Computed values

tetragonal Zr₂Ru₅GeSi₂ in P4/mbm, tetragonal was studied in DFT (r2SCAN), where its states at the Fermi level equals 0.26 per eV per atom.
Within DFT (r2SCAN), orthorhombic Sc₅Co₅Ga in Cmcm, orthorhombic is found to have a volume of 16.5 Å³ per atom.